1. Ga2Si2O7 (space group C2/m), uniaxial [001] strain of -3.6%: DFT (r2SCAN) volume 10.3 Å³/atom